Computed values

compound  symmetry  functional  result
Sr2Pt4Ga3As  P-4m2  r2SCAN meta-GGA  stiffness matrix element C$_{11}$ 163 GPa; stiffness matrix element C$_{12}$ 59.1 GPa; stiffness matrix element C$_{13}$ 95.4 GPa; stiffness matrix element C$_{33}$ 147 GPa; stiffness matrix element C$_{44}$ 33.0 GPa; stiffness matrix element C$_{66}$ -0.1 GPa
C$_{6}$H$_{8}$CdClO$_{3}$P  C2/c, #15  r2SCAN+rVV10  stiffness matrix element C$_{46}$ -3.1 GPa